compound	space group	case	method	remark	result
zinc-blende indium monophosphide	-	diffusion of indium-site titanium via indium vacancies, path: the lowest for long-range travel, charge -2	HSE	-	migration barrier 1.57 eV
a-SiO2 with an OH site density of 4.1 sites/nm²	-	reaction [C2H2N3]* + Ru(EtCp)2 → EtCp* + [C2H2N3]Ru(EtCp) (Ru(EtCp)2 = bis(ethylcyclopentadienyl)ruthenium) at a full inhibitor layer of 1,2,4-triazole (bound by triazole + OH* → C2H2N3* + H2O; 3.4 per nm²), less one molecule per cell,, 1.45 nm² surface unit cell	optB88-vdW//r²SCAN+rVV10	not checked against measurements; a higher saddle may lie on the way; from a constrained structure, not a true saddle; one patch of a glass that a learned potential made; the slab has a lower form	transition-state energy (relative to the separated reactants) 2.36 eV; activation barrier (from the adsorbed state) 3.53 eV
CaGaN	P4/nmm	r²SCAN geometry	HSE06 + Boltzmann transport with a constant relaxation time	the same calculation in r2SCAN missed its lab check on Hall coefficients for a constant mean free path; so anisotropic that a polycrystal's value can lie far from the mean	ordinary weak-field Hall coefficient at 295 K (negative if electron-like) (field along a) -10.3 ×10⁻¹⁰ m³/C; ordinary weak-field Hall coefficient at 295 K (negative if electron-like) (field along c) -0.654 ×10⁻¹⁰ m³/C; ordinary weak-field Hall coefficient at 295 K (negative if electron-like) (averaged over directions) -7.07 ×10⁻¹⁰ m³/C
bare Ge(100), with buckled dimers (p(2×2))	-	etch step CH2F2(g) → CH2F (on 1 Ge) + F (on 1 Ge) (CH2F2 breaking its C-F bond), 1.28 nm² cell	r²SCAN+rVV10	its k-points omit Γ, so the gap may be too wide	highest occupied level of the slab (before the step, relative to vacuum) -4.99 eV; lowest unoccupied level of the slab (before the step, relative to vacuum) -4.58 eV
O2(ads) on Ir(111)	-	-	rev-vdW-DF2	-	shortest bond from adsorbate O to surface Ir 1.97 Å; O-O bond length within the adsorbate 1.40 Å
c-elemental silicon	-	point defect C_i, charge +1, spin 1/2, about C2v symmetry, nucleus: C with 3 Si at 1.77 to 1.85 Å, part of the defect and with the most spin	PBEsol on HSE06 geometries	another electronic state than HSE06's	isotropic ¹³C hyperfine coupling a 15.3 MHz; axial ¹³C hyperfine coupling b (A∥ = a + 2b) 16.5 MHz; net spin on the atom (in its Voronoi cell) 0.190 electrons
the aqueous oxidation of the Si-H bond of Si(SiH3)(PH2)(OH)-H (a cluster model of silicon with phosphorus) by H2O2	-	3 further explicit waters, etchant at 1 mol/L, multistep oxidation	PBE0-D3(BJ)/SMD//B3LYP-D4	this method missed its lab check; in ωB97M-V/SMD it lies below a neighboring minimum, so is no barrier from that side	Gibbs energy of the first transition state relative to the separated reactants (Si-O forms and H transfer, 25 °C) 67.5 kJ/mol
surface-fluorinated rutile-type SnO2(110) with an areal F density of 9.3 nm⁻²	-	reaction SnH* + F* + H2(g) → SnH2* + HF(g) at a top Sn atom (originally bonded to 5 O and 1 F), surface unit cell of 1.29 nm²	RPBE//r²SCAN+rVV10	not checked against measurements; a state may be metastable; sensitive to the slab's thickness	reaction energy of the ligand's uptake 1.95 eV